Computed values

compound & symmetry & case & method & remark & result \\
\hline
sapphire (aluminum oxide) & - & lead on the aluminum site (PbAl), in its lowest form at each charge & HSE06 hybrid DFT & not checked against measurements & lowest eigenvalue of the elastic dipole tensor in charge state +1, with the Fermi level at the VBM (positive for lattice expansion) 19.0 eV; middle principal elastic dipole moment at charge +1, Fermi level at VBM (sign convention: positive expands the crystal) 19.0 eV; largest principal value of the elastic dipole tensor in charge state +1 with the Fermi level at the VBM (positive for lattice expansion) 22.4 eV \\
isolated Sb adatom at the B-type step (triangular microfacet) on Ru(0001) & - & - & transition-state theory on r2SCAN+rVV10 with PBEsol's prefactor & this method missed its lab check on barriers; the program warned about an electronic state; the slab's magnetism may be an artefact; the prefactor is assumed, and may be tenfold off & per-path rate constant for interlayer exchange down the step at 25 °C 0.014 s⁻¹; per-path rate constant for interlayer exchange down the step at 100 °C 9.7 s⁻¹; per-path rate constant for interlayer exchange down the step at 250 °C 17000 s⁻¹; per-path rate constant for interlayer exchange down the step at 400 °C 1e+06 s⁻¹ \\
wurtzite AlN & P63mc & B on Al's site next to Hf on Al's site, charge 0, spin 1/2, about C1 symmetry, nucleus: N with 4 Al at 1.89 to 1.92 Å, 3.54 Å from the atom with the most spin & HSE06 hybrid DFT & - & isotropic ¹⁴N hfcc 22.0 MHz; ¹⁴N anisotropic hyperfine constant b (A∥ = a + 2b) 1.22 MHz; ¹⁴N quadrupole coupling constant e²qQ/h 0.33 MHz; asymmetry parameter η 0.50; spin-up minus spin-down electron count in the atom's Voronoi cell 0.049 electrons; integrated s spin density inside the atomic PAW sphere 0.007 electrons \\
CH2 adsorbed on Si-terminated NbSi2(10-12) precovered with 11.7 Si per nm² & - & 1.53 nm² cell & rev-vdW-DF2 & the layer has a lower arrangement that the search missed & q_ads (Bader) -1.25 e; Δφ on adsorption -0.16 eV; maximum harmonic vibrational wavenumber of the adsorbate 3025 cm-1 \\
clean (001) face of HfO2 in the monoclinic phase & - & surface Hf atom (bonded to 5 O, and to Cl of the adsorbate; 0.6 Å below the adsorbate-free surface's top heavy atom) beside intact adsorbed ZrCl4, coverage 0.95 per nm² & r2SCAN+rVV10 & the surface is metastable, as it has a lower form; partly dissociated, with a bond stretched by over 18%; a bond of the surface opens & shortest Hf-O bond distance 1.95 angstrom; longest Hf-O bond distance 2.51 angstrom; d(Hf–Cl_ads) 2.55 angstrom \\
bare GaAs (110) substrate & - & intact adsorbed SiMe2(NMe2)2, coverage 0.74 per nm² & r2SCAN on r2SCAN+rVV10 geometries & - & change in vacuum level on adsorption (after minus before) -1.05 eV \\
an O vacancy with added 2 F near the interface of SiO2 on the polar faces of 4H-SiC & - & 0.7 Å into the amorphous SiO2 from interface 2, the C face, (000-1), of 4H-SiC against SiO2 & TASK & one site in one model; its depth differs with its charge; the same calculation in HSE06 missed its lab check & trap energy ET − EV for the 0/-2 transition, with EV of 4H-SiC 2.14 eV \\
hydrogenated silicon-rich silicon nitride (SRN, a-SiN:H, H atomic fraction 13%) represented by Si52N56H16 & - & reaction Si-N + HCl → Si-Cl + H-N of one molecule with one Si-N bond, at one 1.73 Å bond picked as typical, with the attacked Si bonded to 1 H, 2 N and 1 Si, and the leaving N to 3 Si at angles of 108° and 127° to the bond & PBE0-D3(BJ) on r2SCAN+rVV10 geometries & barely checked against measurements; the glass is a bond-switching model; probably about 0.2 eV too low, to judge by coupled cluster on molecules; the highest of 2 saddles; the attacked bond doesn't fully break; a higher saddle may lie on the way & reaction barrier measured from the free molecule and the empty glass 1.17 eV; transition-state energy above the molecule's lowest state beside the bond 1.67 eV \\
rutile TiO2 & P42/mnm & Zn on Ti's site, charge -1, spin 1/2, about Cs symmetry, nucleus: O with 3 Ti at 1.93 to 1.98 Å, 2.68 Å from the atom with the most spin, mean of 2 alike & HSE06 hybrid DFT & this charge is never the stable one & smallest-magnitude principal value of the ¹⁷O hyperfine tensor 0.03 MHz; ¹⁷O HFC principal value Aii (second largest in magnitude) 0.16 MHz; ¹⁷O principal hyperfine coupling constant (largest in magnitude) -12.1 MHz; core-polarisation term of the isotropic ¹⁷O HFCC 3.26 MHz \\
one fluorine atom introduced into the amorphous Cu50Ta50 structure & - & in one cell, at the highest saddle of the easiest endless path, with nearby atoms Cu 2.05, Ta 2.06, Cu 2.38 Å away, without zero-point energy & RPBE on rescaled r2SCAN geometries & not checked against measurements; for H in metallic glasses such barriers are mostly above the measured ones; a learned potential made the glass & permeation activation energy (per atom, referenced to gas-phase F2) -0.77 eV; diffusion barrier 0.93 eV \\
bromine-passivated Ge(100)-2×1 surface with one bromine atom on each dimer atom & - & etch step (*Ge)2(*GeBr)GeBr + H2O(g) + H2O(g) → (*Ge)2(*GeBr)Ge(OH) + HBr(g) + H2O(g) (H2O replacing Br, with a second H2O as the proton's relay), 1.28 nm² cell & HSE06-D3(BJ)//r2SCAN+rVV10 with a ωB97M-V cluster correction & r2SCAN+rVV10 missed its lab check on barriers; the saddle may be that of another motion & activation barrier relative to the adsorbed reactants 1.26 eV; ETS (relative to separated reactants) 0.37 eV; reverse barrier height measured from the adsorbed product state 0.19 eV; overall activation barrier including desorption (largest uphill energy difference from any state to a later one) 1.69 eV \\
an O vacancy with added H near the interface of amorphous Al2O3 on amorphous SiO2 & - & 2.1 Å into the amorphous Al2O3 from interface 1 & r2SCAN meta-GGA & one site in one model; a metastable level in HSE06; the defect moves or rebonds away from this site; includes a wider rearrangement of the stack; the same calculation in HSE06 missed its lab check & (0/-1) charge transition level above the VBM of amorphous Al2O3 2.83 eV \\